## CHf3Sb [Cmcm], (100) facet, 7.0 Å thick layer
PBEsol results
density of electronic states g(E) within roughly 0.2 eV on either side of the Fermi level: 0.731 states/eV per atom